- Bi3Fe3O12PbTi (P1, No. 1): r2SCAN (remark: not the ground state) largest spin moment on one atom 3.855 μB
- BaO3Zr (Imma, No. 74), potassium incorporated on the barium sublattice (KBa), 1 in 8: LDA (remark: doubtful: it includes the strain energy of another functional's geometry) substitution energy 4.52 eV